{"compound": "O interstitial near the o-HfO₂(100)/a-SiO₂ interface", "system": "1.2 Å into the amorphous SiO2 from interface 1, bonded to 2 O at charge +2, bonded to 1 Hf + 1 Si at charge -2", "method": "TASK", "remark": "one site in one model; a metastable level in HSE06; the same calculation in HSE06 missed its lab check", "ε(0/-1) − E_VBM (orthorhombic HfO₂) [eV]": 1.80}
{"compound": "O vacancy in the interfacial region of orthorhombic HfO₂(100) on amorphous Al₂O₃", "system": "0.8 Å into the orthorhombic HfO2 from interface 1, at a site bonded to 1 Al + 2 Hf", "method": "HSE06 hybrid DFT", "remark": "one site in one model; this method missed its lab check", "ε(-1/-2) − E_VBM (orthorhombic HfO₂) [eV]": 5.58, "EC − ε(-1/-2) for orthorhombic HfO₂ [eV]": 0.45, "ε(-1/-2) − E_VBM, a-Al₂O₃ [eV]": 5.25, "Ec − E(-1/-2), amorphous Al₂O₃ [eV]": 0.19}